tetragonal Tc4Al3 (I4/mmm); DFT (r2SCAN); calculated band gap: 0.00 eV
Sr3Pd2Au9 (Immm); DFT (r2SCAN); bulk modulus B: 86 GPa
rhombohedral AlSiS (R-3m); hybrid DFT (HSE06); calculated Eg (direct): 2.17 eV
orthorhombic V2Co3Ga3 (Immm); DFT-LDA (remark: the magnetic order is undecided); site magnetic moment (max.): 0.07 μB; μ_0M_s: 0.01 T; magnitude of the spin polarisation P at the Fermi energy: 1 %; ferromagnetic stabilization energy relative to the lowest competing magnetic order: 0.0 meV per magnetic atom